Relaxed structures from a DFT study of SiH3N(CH3)2 adsorbed on Ni-terminated δ-Ni2Si(100) (axes b < a < c) precovered with 5.7 Cl per nm²

They can include metastable forms and reference structures, such as a clean host or a free molecule. Learned potentials proposed many of the starting structures, and made any amorphous part.

A slab (C2Cl6H9NNi48Si25), relaxed in rev-vdW-DF2 with the first 32 atoms held:
91
Lattice="10.2355 0 0 -0.551 10.2207 0 0 0 25" pbc="T T F"
Ni 0.311 1.679 6
Ni 7.85 4.234 6
Ni 5.154 6.789 6
Ni 2.457 9.344 6
Ni 4.737 0.949 6.646
Ni 2.041 3.504 6.646
Ni 9.58 6.059 6.646
Ni 6.883 8.614 6.646
Si 9.008 0.055 6.872
Si 6.311 2.61 6.872
Si 3.615 5.165 6.872
Si 0.918 7.72 6.872
Si 2.542 1.332 7.232
Si -0.155 3.887 7.232
Si 7.384 6.443 7.232
Si 4.687 8.998 7.232
Ni 8.507 2.226 7.459
Ni 5.81 4.782 7.459
Ni 3.114 7.337 7.459
Ni 0.417 9.892 7.459
Ni 6.777 0.401 8.104
Ni 4.081 2.956 8.104
Ni 1.384 5.511 8.104
Ni 8.923 8.067 8.104
Ni 0.762 2.154 8.508
Ni 8.3 4.709 8.508
Ni 5.604 7.264 8.508
Ni 2.907 9.819 8.508
Ni 9.268 0.329 9.154
Ni 6.571 2.884 9.154
Ni 3.874 5.439 9.154
Ni 1.178 7.994 9.154
Si 4.985 1.218 9.328
Si 2.295 3.764 9.311
Si 9.835 6.321 9.295
Si 7.13 8.884 9.293
Si 6.066 5.048 9.744
Si 8.738 2.47 9.784
Si 3.348 7.583 9.781
Si 0.662 10.149 9.772
Ni 0.085 4.134 9.897
Ni 7.631 6.703 9.891
Ni 4.92 9.254 9.903
Ni 2.788 1.594 9.961
Ni 7.191 0.849 10.568
Ni 4.553 3.435 10.581
Ni 1.8 5.961 10.563
Ni 9.336 8.502 10.558
Ni 0.346 1.735 11.02
Ni 2.511 9.378 11.021
Ni 7.845 4.228 11.062
Ni 5.151 6.78 11.07
Ni 9.562 5.977 11.525
Ni 6.806 8.59 11.519
Ni 4.729 0.908 11.587
Ni 1.993 3.507 11.557
Si 6.249 2.575 12.036
Si 3.6 5.118 11.967
Si 0.829 7.656 11.959
Si 8.397 10.182 11.953
Si 7.355 6.407 12.183
Ni 0.374 9.848 12.233
Ni 8.474 2.169 12.34
Si -0.193 3.827 12.273
Si 4.634 8.954 12.274
Si 2.576 1.378 12.352
Ni 3.058 7.301 12.354
Ni 5.832 4.777 12.55
Ni 4.093 3.016 12.941
Ni 8.848 7.986 12.918
Ni 6.8 0.41 13.036
Ni 1.413 5.517 13.025
H 6.366 5.203 13.93
Cl 1.727 0.483 14.207
Cl 0.205 4.21 14.444
Cl 5.062 9.283 14.444
Cl 8.263 1.469 14.482
H 3.75 3.026 14.474
Cl 2.269 7.087 14.476
Si 4.964 4.211 14.671
Cl 8.344 7.434 14.906
H 4.272 5.425 15.184
H 4.875 1.565 15.787
N 5.806 3.45 15.952
H 6.881 5.233 16.337
C 5.562 2.107 16.449
H 6.501 1.533 16.517
H 7.773 3.73 16.674
C 6.778 4.209 16.726
H 5.111 2.149 17.459
H 6.476 4.269 17.787

A slab (C2Cl6H9NNi48Si25), relaxed in rev-vdW-DF2 with the first 32 atoms held:
91
Lattice="10.2355 0 0 -0.551 10.2207 0 0 0 25" pbc="T T F"
Ni 0.311 1.679 6
Ni 7.85 4.234 6
Ni 5.154 6.789 6
Ni 2.457 9.344 6
Ni 4.737 0.949 6.646
Ni 2.041 3.504 6.646
Ni 9.58 6.059 6.646
Ni 6.883 8.614 6.646
Si 9.008 0.055 6.872
Si 6.311 2.61 6.872
Si 3.615 5.165 6.872
Si 0.918 7.72 6.872
Si 2.542 1.332 7.232
Si -0.155 3.887 7.232
Si 7.384 6.443 7.232
Si 4.687 8.998 7.232
Ni 8.507 2.226 7.459
Ni 5.81 4.782 7.459
Ni 3.114 7.337 7.459
Ni 0.417 9.892 7.459
Ni 6.777 0.401 8.104
Ni 4.081 2.956 8.104
Ni 1.384 5.511 8.104
Ni 8.923 8.067 8.104
Ni 0.762 2.154 8.508
Ni 8.3 4.709 8.508
Ni 5.604 7.264 8.508
Ni 2.907 9.819 8.508
Ni 9.268 0.329 9.154
Ni 6.571 2.884 9.154
Ni 3.874 5.439 9.154
Ni 1.178 7.994 9.154
Si 4.99 1.211 9.301
Si 2.288 3.772 9.283
Si 9.826 6.324 9.291
Si 7.131 8.875 9.284
Si 6.061 5.042 9.747
Si 8.739 2.486 9.781
Si 3.366 7.579 9.783
Si 0.673 10.161 9.762
Ni 2.795 1.603 9.903
Ni 0.078 4.149 9.898
Ni 7.625 6.701 9.92
Ni 4.929 9.244 9.907
Ni 7.189 0.848 10.55
Ni 4.529 3.419 10.565
Ni 1.809 5.96 10.557
Ni 9.358 8.529 10.55
Ni 0.33 1.696 11.042
Ni 2.465 9.351 11.044
Ni 7.863 4.271 11.067
Ni 5.188 6.771 11.112
Ni 4.719 0.871 11.543
Ni 1.968 3.513 11.512
Ni 9.546 6.056 11.54
Ni 6.882 8.585 11.527
Si 8.987 0.02 11.882
Si 0.881 7.699 11.889
Si 6.225 2.531 11.973
Si 3.581 5.094 11.961
Si 2.525 1.33 12.207
Ni 8.459 2.193 12.322
Si 10.024 3.866 12.256
Si 7.342 6.401 12.285
Si 4.674 8.924 12.256
Ni 3.078 7.287 12.366
Ni 0.419 9.9 12.431
Ni 5.796 4.695 12.486
Ni 4.021 2.935 12.915
Ni 6.816 0.397 13.005
Ni 1.396 5.533 13.008
Ni 8.986 8.135 13.004
H 6.352 4.65 13.936
H 3.609 2.954 14.419
Cl 0.204 4.219 14.436
Cl 5.119 9.255 14.431
Cl 8.055 1.685 14.479
Cl 7.814 6.889 14.462
Cl 2.366 6.99 14.496
Cl -0.104 9.464 14.538
Si 4.886 4.075 14.67
H 4.337 5.38 15.119
H 4.664 1.407 15.741
N 5.501 3.309 16.076
C 5.328 1.918 16.449
H 6.291 1.379 16.47
H 6.377 5.127 16.698
H 7.43 3.696 16.868
C 6.389 4.057 16.954
H 4.879 1.857 17.457
H 6.069 3.949 18.005

A slab (C2Cl6H9NNi48Si25), relaxed in rev-vdW-DF2 with the first 32 atoms held:
91
Lattice="10.2355 0 0 -0.551 10.2207 0 0 0 25" pbc="T T F"
Ni 0.311 1.679 6
Ni 7.85 4.234 6
Ni 5.154 6.789 6
Ni 2.457 9.344 6
Ni 4.737 0.949 6.646
Ni 2.041 3.504 6.646
Ni 9.58 6.059 6.646
Ni 6.883 8.614 6.646
Si 9.008 0.055 6.872
Si 6.311 2.61 6.872
Si 3.615 5.165 6.872
Si 0.918 7.72 6.872
Si 2.542 1.332 7.232
Si -0.155 3.887 7.232
Si 7.384 6.443 7.232
Si 4.687 8.998 7.232
Ni 8.507 2.226 7.459
Ni 5.81 4.782 7.459
Ni 3.114 7.337 7.459
Ni 0.417 9.892 7.459
Ni 6.777 0.401 8.104
Ni 4.081 2.956 8.104
Ni 1.384 5.511 8.104
Ni 8.923 8.067 8.104
Ni 0.762 2.154 8.508
Ni 8.3 4.709 8.508
Ni 5.604 7.264 8.508
Ni 2.907 9.819 8.508
Ni 9.268 0.329 9.154
Ni 6.571 2.884 9.154
Ni 3.874 5.439 9.154
Ni 1.178 7.994 9.154
Si 4.986 1.217 9.302
Si 2.295 3.766 9.302
Si 9.837 6.322 9.303
Si 7.132 8.886 9.303
Si 6.067 5.053 9.73
Si 8.733 2.476 9.79
Si 3.351 7.576 9.79
Si 0.661 10.149 9.767
Ni 0.084 4.134 9.897
Ni 7.627 6.699 9.898
Ni 4.921 9.249 9.897
Ni 2.793 1.597 9.951
Ni 9.325 8.491 10.544
Ni 7.191 0.85 10.566
Ni 4.559 3.461 10.6
Ni 1.81 5.949 10.566
Ni 0.345 1.741 11.017
Ni 2.517 9.382 11.017
Ni 7.804 4.222 11.099
Ni 5.144 6.742 11.099
Ni 4.74 0.922 11.54
Ni 2.014 3.506 11.54
Ni 9.552 5.956 11.532
Ni 6.781 8.581 11.532
Si 6.255 2.608 12.041
Si 3.616 5.108 12.041
Si 0.815 7.636 11.95
Si 8.378 10.168 11.95
Si 7.352 6.409 12.18
Ni 0.364 9.836 12.197
Si 2.569 1.361 12.323
Si -0.181 3.804 12.271
Si 4.605 8.968 12.271
Ni 8.476 2.156 12.355
Ni 3.045 7.302 12.355
Ni 5.823 4.795 12.716
Ni 4.098 2.974 12.935
Ni 8.857 7.998 12.913
Ni 6.76 0.426 13.018
Ni 1.409 5.496 13.018
Cl 1.71 0.456 14.165
H 3.631 2.479 14.275
Cl 0.368 4.078 14.449
Cl 4.849 9.532 14.449
Cl 8.294 1.318 14.479
Cl 2.214 7.077 14.478
N 5.996 4.98 14.727
H 7.667 3.673 14.864
H 8.059 5.425 14.912
H 4.602 6.58 14.851
H 6.33 7.064 14.911
Si 4.755 3.672 14.997
Cl 8.863 8.005 15.031
C 7.347 4.652 15.233
C 5.593 6.314 15.228
H 5.486 2.65 15.802
H 3.692 4.348 15.796
H 7.337 4.629 16.338
H 5.563 6.304 16.333

A slab (C2Cl6H9NNi48Si25), relaxed in rev-vdW-DF2 with the first 32 atoms held:
91
Lattice="10.2355 0 0 -0.551 10.2207 0 0 0 25" pbc="T T F"
Ni 0.311 1.679 6
Ni 7.85 4.234 6
Ni 5.154 6.789 6
Ni 2.457 9.344 6
Ni 4.737 0.949 6.646
Ni 2.041 3.504 6.646
Ni 9.58 6.059 6.646
Ni 6.883 8.614 6.646
Si 9.008 0.055 6.872
Si 6.311 2.61 6.872
Si 3.615 5.165 6.872
Si 0.918 7.72 6.872
Si 2.542 1.332 7.232
Si -0.155 3.887 7.232
Si 7.384 6.443 7.232
Si 4.687 8.998 7.232
Ni 8.507 2.226 7.459
Ni 5.81 4.782 7.459
Ni 3.114 7.337 7.459
Ni 0.417 9.892 7.459
Ni 6.777 0.401 8.104
Ni 4.081 2.956 8.104
Ni 1.384 5.511 8.104
Ni 8.923 8.067 8.104
Ni 0.762 2.154 8.508
Ni 8.3 4.709 8.508
Ni 5.604 7.264 8.508
Ni 2.907 9.819 8.508
Ni 9.268 0.329 9.154
Ni 6.571 2.884 9.154
Ni 3.874 5.439 9.154
Ni 1.178 7.994 9.154
Si 4.996 1.21 9.284
Si 2.29 3.775 9.301
Si 9.826 6.325 9.288
Si 7.135 8.877 9.289
Si 8.755 2.496 9.763
Si 6.044 5.037 9.784
Si 3.369 7.599 9.763
Si 0.669 10.151 9.768
Ni 2.791 1.593 9.861
Ni 0.087 4.149 9.905
Ni 7.625 6.702 9.905
Ni 4.942 9.256 9.906
Ni 1.807 5.972 10.52
Ni 7.236 0.862 10.577
Ni 4.495 3.384 10.58
Ni 9.356 8.545 10.569
Ni 0.303 1.682 11.048
Ni 7.862 4.25 11.069
Ni 5.176 6.827 11.092
Ni 2.48 9.354 11.074
Ni 4.76 0.893 11.522
Ni 2.006 3.466 11.55
Ni 9.527 6.069 11.532
Ni 6.886 8.607 11.538
Si 8.994 0.033 11.946
Si 6.294 2.554 11.925
Si 3.541 5.106 11.912
Si 0.872 7.688 11.909
Si 2.544 1.308 12.131
Si -0.171 3.905 12.228
Ni 5.748 4.723 12.343
Si 7.334 6.407 12.258
Si 4.676 8.941 12.263
Ni 3.069 7.29 12.383
Ni 8.513 2.229 12.469
Ni 0.429 9.892 12.457
Ni 1.356 5.503 12.92
Ni 6.832 0.425 13.034
Ni 8.97 8.109 13.024
Ni 4.074 2.829 13.056
H 3.699 1.727 14.179
Cl 7.75 6.784 14.424
Cl 5.171 4.309 14.484
Cl 2.381 6.699 14.505
Cl 5.097 9.307 14.461
Cl 7.954 1.745 14.584
Cl -0.111 9.378 14.576
H 0.77 3.509 15.386
H 0.748 1.737 15.632
H 2.933 0.236 15.777
Si 3.521 1.6 15.78
C 1.02 2.695 16.095
H 4.878 1.752 16.352
N 2.437 2.724 16.448
H 2.678 4.836 16.489
H 0.4 2.83 16.998
C 2.856 3.949 17.119
H 3.926 3.908 17.363
H 2.286 4.068 18.056

A slab (C2Cl6H9NNi48Si25), relaxed in rev-vdW-DF2 with the first 32 atoms held:
91
Lattice="10.2355 0 0 -0.551 10.2207 0 0 0 25" pbc="T T F"
Ni 0.311 1.679 6
Ni 7.85 4.234 6
Ni 5.154 6.789 6
Ni 2.457 9.344 6
Ni 4.737 0.949 6.646
Ni 2.041 3.504 6.646
Ni 9.58 6.059 6.646
Ni 6.883 8.614 6.646
Si 9.008 0.055 6.872
Si 6.311 2.61 6.872
Si 3.615 5.165 6.872
Si 0.918 7.72 6.872
Si 2.542 1.332 7.232
Si -0.155 3.887 7.232
Si 7.384 6.443 7.232
Si 4.687 8.998 7.232
Ni 8.507 2.226 7.459
Ni 5.81 4.782 7.459
Ni 3.114 7.337 7.459
Ni 0.417 9.892 7.459
Ni 6.777 0.401 8.104
Ni 4.081 2.956 8.104
Ni 1.384 5.511 8.104
Ni 8.923 8.067 8.104
Ni 0.762 2.154 8.508
Ni 8.3 4.709 8.508
Ni 5.604 7.264 8.508
Ni 2.907 9.819 8.508
Ni 9.268 0.329 9.154
Ni 6.571 2.884 9.154
Ni 3.874 5.439 9.154
Ni 1.178 7.994 9.154
Si 5.001 1.22 9.322
Si 9.824 6.321 9.3
Si 7.133 8.877 9.328
Si 2.308 3.784 9.368
Si 3.369 7.597 9.717
Si 0.658 10.153 9.739
Si 8.763 2.472 9.765
Si 6.009 5.032 9.819
Ni 2.806 1.6 9.903
Ni 0.111 4.157 9.926
Ni 7.589 6.675 9.916
Ni 4.933 9.252 9.921
Ni 9.282 8.476 10.543
Ni 7.213 0.829 10.582
Ni 4.502 3.418 10.637
Ni 1.884 5.982 10.594
Ni 0.44 1.824 11.008
Ni 7.921 4.271 10.978
Ni 2.524 9.342 11.03
Ni 5 6.804 11.178
Ni 9.538 6.018 11.541
Ni 4.708 0.933 11.568
Ni 2.167 3.518 11.635
Ni 6.857 8.527 11.583
Si 0.853 7.691 11.873
Si 6.299 2.524 11.968
Si 8.421 10.208 11.95
Ni 0.392 9.892 12.065
Si 2.51 1.301 12.234
Ni 8.505 2.167 12.221
Si 4.621 8.942 12.216
Si -0.096 3.869 12.306
Ni 5.817 4.705 12.258
Si 7.452 6.42 12.265
Si 3.58 5.162 12.502
Ni 2.969 7.428 12.715
Ni 1.319 5.534 12.878
Ni 6.732 0.272 13.014
Ni 9.061 8.101 13.102
Ni 4.225 2.818 13.215
Cl 9.306 2.985 14.215
Cl 6.825 5.596 14.188
H 2.811 8.066 14.176
Cl 2.523 1.567 14.409
H 0.998 5.321 14.375
Cl 7.35 9.122 14.455
Cl 5.85 1.699 14.566
Si 1.616 6.912 14.581
Cl 3.897 4.555 14.761
N 0.02 7.757 14.886
H 0.866 9.696 14.904
H 9.3 5.906 15.363
C 0.273 9.054 15.561
C 9.481 6.888 15.816
H 9.558 9.559 15.785
H 2.163 6.683 15.951
H 8.516 7.363 16.039
H 0.824 8.896 16.507
H -0.203 6.754 16.765

A slab (C2Cl6H9NNi48Si25), relaxed in rev-vdW-DF2 with the first 32 atoms held:
91
Lattice="10.2355 0 0 -0.551 10.2207 0 0 0 25" pbc="T T F"
Ni 0.311 1.679 6
Ni 7.85 4.234 6
Ni 5.154 6.789 6
Ni 2.457 9.344 6
Ni 4.737 0.949 6.646
Ni 2.041 3.504 6.646
Ni 9.58 6.059 6.646
Ni 6.883 8.614 6.646
Si 9.008 0.055 6.872
Si 6.311 2.61 6.872
Si 3.615 5.165 6.872
Si 0.918 7.72 6.872
Si 2.542 1.332 7.232
Si -0.155 3.887 7.232
Si 7.384 6.443 7.232
Si 4.687 8.998 7.232
Ni 8.507 2.226 7.459
Ni 5.81 4.782 7.459
Ni 3.114 7.337 7.459
Ni 0.417 9.892 7.459
Ni 6.777 0.401 8.104
Ni 4.081 2.956 8.104
Ni 1.384 5.511 8.104
Ni 8.923 8.067 8.104
Ni 0.762 2.154 8.508
Ni 8.3 4.709 8.508
Ni 5.604 7.264 8.508
Ni 2.907 9.819 8.508
Ni 9.268 0.329 9.154
Ni 6.571 2.884 9.154
Ni 3.874 5.439 9.154
Ni 1.178 7.994 9.154
Si 4.988 1.212 9.296
Si 2.288 3.772 9.296
Si 9.831 6.324 9.293
Si 7.135 8.875 9.289
Si 8.751 2.496 9.769
Si 6.065 5.041 9.763
Si 3.369 7.595 9.769
Si 0.664 10.16 9.771
Ni 2.785 1.594 9.897
Ni 0.09 4.152 9.911
Ni 7.634 6.702 9.911
Ni 4.934 9.252 9.902
Ni 7.208 0.848 10.52
Ni 4.503 3.415 10.523
Ni 1.823 5.987 10.578
Ni 9.376 8.526 10.574
Ni 2.453 9.334 11.048
Ni 0.317 1.698 11.067
Ni 7.876 4.269 11.096
Ni 5.17 6.784 11.075
Ni 4.692 0.899 11.537
Ni 1.982 3.509 11.541
Ni 9.572 6.06 11.538
Ni 6.885 8.562 11.531
Si 8.967 0.006 11.91
Si 6.243 2.537 11.905
Si 3.563 5.122 11.935
Si 0.897 7.696 11.946
Si 2.516 1.34 12.212
Si 4.698 8.978 12.224
Si -0.209 3.872 12.273
Si 7.351 6.39 12.27
Ni 8.455 2.184 12.361
Ni 5.762 4.718 12.38
Ni 0.404 9.891 12.447
Ni 3.117 7.33 12.464
Ni 6.763 0.375 12.927
Ni 4.043 2.936 12.921
Ni 1.41 5.559 13.034
Ni 8.936 8.109 13.027
Cl 7.7 6.81 14.44
Cl 7.919 1.5 14.478
Cl 5.174 4.033 14.491
Cl 0.14 4.299 14.452
Cl 2.625 6.795 14.577
Cl -0.098 9.33 14.558
H 2.218 2.219 15.075
H 2.758 0.543 15.404
H 5.253 0.22 15.678
C 2.508 1.503 15.877
H 1.607 1.347 16.504
N 3.626 2.011 16.635
H 2.977 4.016 16.649
Si 5.013 1.008 16.925
H 6.156 1.9 17.264
C 3.366 3.25 17.345
H 4.292 3.638 17.793
H 4.819 0.032 18.048
H 2.617 3.112 18.149

A slab (Cl6Ni48Si24), relaxed in rev-vdW-DF2 with the first 32 atoms held:
78
Lattice="10.2355 0 0 -0.551 10.2207 0 0 0 25" pbc="T T F"
Ni 0.311 1.679 6
Ni 7.85 4.234 6
Ni 5.154 6.789 6
Ni 2.457 9.344 6
Ni 4.737 0.949 6.646
Ni 2.041 3.504 6.646
Ni 9.58 6.059 6.646
Ni 6.883 8.614 6.646
Si 9.008 0.055 6.872
Si 6.311 2.61 6.872
Si 3.615 5.165 6.872
Si 0.918 7.72 6.872
Si 2.542 1.332 7.232
Si -0.155 3.887 7.232
Si 7.384 6.443 7.232
Si 4.687 8.998 7.232
Ni 8.507 2.226 7.459
Ni 5.81 4.782 7.459
Ni 3.114 7.337 7.459
Ni 0.417 9.892 7.459
Ni 6.777 0.401 8.104
Ni 4.081 2.956 8.104
Ni 1.384 5.511 8.104
Ni 8.923 8.067 8.104
Ni 0.762 2.154 8.508
Ni 8.3 4.709 8.508
Ni 5.604 7.264 8.508
Ni 2.907 9.819 8.508
Ni 9.268 0.329 9.154
Ni 6.571 2.884 9.154
Ni 3.874 5.439 9.154
Ni 1.178 7.994 9.154
Si 4.985 1.215 9.317
Si 2.293 3.765 9.317
Si 9.834 6.322 9.299
Si 7.132 8.882 9.299
Si 8.737 2.478 9.784
Si 6.057 5.042 9.764
Si 3.352 7.58 9.784
Si 0.657 10.146 9.775
Ni 2.774 1.577 9.937
Ni 0.087 4.141 9.9
Ni 7.632 6.704 9.908
Ni 4.928 9.253 9.899
Ni 4.486 3.384 10.496
Ni 7.192 0.87 10.581
Ni 1.83 5.951 10.581
Ni 9.352 8.519 10.552
Ni 0.331 1.73 11.026
Ni 2.507 9.367 11.025
Ni 7.914 4.248 11.078
Ni 5.164 6.854 11.078
Ni 9.575 6.017 11.53
Ni 6.841 8.607 11.53
Ni 4.734 0.887 11.568
Ni 1.979 3.498 11.567
Si 0.858 7.671 11.964
Si 8.411 10.213 11.965
Si 6.252 2.56 12.058
Si 3.569 5.104 12.058
Ni 5.786 4.756 12.163
Si 7.349 6.405 12.243
Si 2.563 1.355 12.317
Si -0.19 3.847 12.281
Si 4.65 8.96 12.279
Ni 0.386 9.859 12.264
Ni 8.482 2.179 12.383
Ni 3.067 7.309 12.384
Ni 4.093 2.969 12.813
Ni 8.906 8.048 12.905
Ni 1.397 5.544 13.05
Ni 6.809 0.414 13.05
Cl 1.765 0.51 14.234
Cl 7.791 6.873 14.435
Cl 8.101 1.595 14.542
Cl 0.16 4.256 14.453
Cl 2.5 6.905 14.543
Cl 5.038 9.328 14.452
